Calculated properties

r²SCAN+U+rVV10 predicts that Mn₅NiO₁₂ [C2/m] has an intralayer electron effective mass of 2.6 mₑ, an n-type DOS effective mass of 3.6 mₑ, a Nc at 300 K of 1.7e+20 cm⁻³, a CB1–CB2 separation within the CBM spin channel of 0.01 eV, an energy separation to the opposite-spin conduction band minimum of 0.32 eV and a hole effective mass mh* of 4.0 mₑ.